alpha-quartz silica (space group P3₂21, #154), Zr-for-Si substitution paired with a S-for-O substitution (ZrSi–SO), charge -1, spin 1/2, about C1 symmetry, nucleus: S with 1 Si at 2.02 Å and 1 Zr at 2.47 Å, part of the defect, 2.47 Å from the atom with the most spin by PBEsol on HSE06 geometries (remark: the isotropic part lacks core polarization) -> isotropic ³³S hyperfine constant 2.71 MHz, ³³S anisotropic hf interaction constant b (A_parallel = a_iso + 2b) 4.74 MHz
aqueous reaction Si(NH₂)₃-N(SiH₃)₂ + HF + H₃PO₄ (Si–N cleavage, silicon nitride cluster model), 3 more waters included explicitly, 1 mol dm⁻³ etchant with its components already associated, proceeds associatively by r2SCAN-D4/SMD//B3LYP-D4 (remark: this method missed its lab check; the change with temperature is unreliable; probably overstates the barrier, as another protonated group would leave first; rough, as its top isn't a saddle; ωB97M-V's Si-N barriers are far below those from measured etch rates) -> log₁₀(k_TST/s⁻¹) per bond (80 °C, [preassociated etchant] = 1 M) -4.0, log₁₀(k_TST/s⁻¹) per bond (160 °C, [preassociated etchant] = 1 M) -1.0
N on Si's site with added H near the interface of Si4O5N2 on Si(001), 2.1 Å into the Si from interface 1 by r2SCAN (remark: one site in one model; includes a wider rearrangement of the stack; the passivant doesn't stay bonded at the defect; not checked against measurements) -> defect passivation energy with chemical potentials set by H₂ molecules (Fermi energy at Si midgap, negative if exothermic) -0.87 eV
indium gallium zinc oxide (space group R3m, #160), interstitial As atom (Asᵢ), ordered model, q = +3, n_def = 1×10²⁰ cm⁻³, without phonon-carrier scattering by r2SCAN + T-matrix and Boltzmann transport (remark: this method missed its lab check on dopants that give free carriers; the defect's scattering is probably a little low; the real, disordered material conducts heat much less well; rough, as an atom is too loosely held to be harmonic) -> lattice thermal conductivity perpendicular to the c axis at 300 K 13.7 W/m·K, phonon thermal conductivity parallel to the c-axis at T = 300 K 8.56 W/m·K
Ga-Zn-O in the amorphous phase (Ga:Zn at. ratio 5:1), O atom (bonded to 3 Ga at 1.83 to 2.08 Å), sample 7, generated by quenching, no defect introduced by r2SCAN with semicore states (remark: such values missed their lab check; a learned potential made the glass) -> C_Q(¹⁷O) 5.71 MHz
one adsorbed bismuth atom on a dimerized Si(100)-(2×1) surface whose dimer atoms each carry a single hydrogen atom by PBEsol (remark: the same calculation in r2SCAN+rVV10 missed its lab check on metal adatoms) -> adatom adsorption energy, E_ads = E(slab+atom) − E(slab) − E(atom) -1.934 eV
sinoite (disilicon dinitride oxide), P-for-Si substitution paired with an Al-for-Si substitution (PSi–AlSi), charge -1, spin 1/2, about C1 symmetry, nucleus: N with 2 Si at 1.69 to 1.70 Å and 1 P at 1.89 Å, 1.89 Å from the atom with the most spin by DD-PBE0 on HSE06 geometries (remark: this charge is never the stable one) -> isotropic part of the nitrogen-14 hyperfine tensor 96.6 MHz, axial part b of the ¹⁴N hyperfine interaction (A∥ = a_iso + 2b) 10.3 MHz, CQ(¹⁴N) -2.48 MHz, Voronoi spin population of the atom 0.226 electrons
reaction AlBr* + H* → Al* + HBr* on Al-terminated D023-ZrAl3(110) by RPBE//rev-vdW-DF2 (remark: the path's real top is probably higher; only an estimate, as no saddle converged) -> activation barrier from reactants adsorbed at infinite separation 1.67 eV
reaction Ir(CH2CHCHCH2)(Cp)* → Ir(CH2CHCHCH2)* + (Cp)* on Ir(211) by RPBE//rev-vdW-DF2 (remark: DFT didn't follow the whole path) -> transition-state energy relative to the adsorbed reactant 0.05 eV, transition-state energy relative to the gas-phase reactant -1.79 eV
silver (space group Fm-3m, #225), Ag-site Rh impurity at the edge dislocation (b = 1/2⟨110⟩), b = 1/2⟨110⟩, line direction ⟨112⟩, slip plane (111), defect spacing of 9.9 Å along the line by r2SCAN on PBEsol geometries (remark: this method missed its lab check) -> segregation energy to the dislocation, sign chosen so that positive means attraction 0.04 eV
gas-phase addition MoO2(acac)2 + SiH2Cl2 → MoO(SiH2ClO)(acac)2Cl, acac: acetylacetonate by ωB97X-V -> separation in the product of the silicon and chlorine atoms whose bond was cleaved 3.62 Å, Mayer bond index for the cleaved Si-Cl bond in the product 0.00, d(Mo–Cl) of the new bond in the product 2.35 Å, MBO of the newly formed Mo–Cl bond in the product 1.04, d(Si–O) of the new bond in the product 1.65 Å, MBO of the newly formed Si–O bond in the product 1.04
amorphous multicomponent oxide with In, Ga and Zn cations in a mole ratio of 3:2:1, O atom (neighbours Ga at 1.88 Å (which has 4 O), Ga at 2.01 Å (5 O), In at 2.13 Å (5 O), In at 2.45 Å (5 O); 3.39 Å from the defect) at an O vacancy (charge 0; the missing O was bonded to 1 In, 1 Ga and 2 Zn; nearest metals In at 1.7 Å, Zn at 1.9 Å, Zn at 2.2 Å, Ga at 2.6 Å and In at 3.6 Å), smeared by 1 eV, energy axis anchored to the peak position measured for ZnO by LAK with a full core hole on r2SCAN geometries (remark: not checked against measurements; a learned potential made the glass; includes a lasting rearrangement of the glass) -> maximum cross-section σ_max of the 1st of 3 O K-edge absorption peaks 1.21 Mb, σ_peak (O K-edge, 2nd of 3 peaks) 0.92 Mb, O K-edge XAS peak height (absolute cross section, 3rd of 3 peaks) 0.36 Mb